{"formula": "Ba₃La₄O₉", "sg": "R3̄", "xc": "MACE-MPA-0 (machine-learned potential)", "formation enthalpy [eV/atom]": -3.17}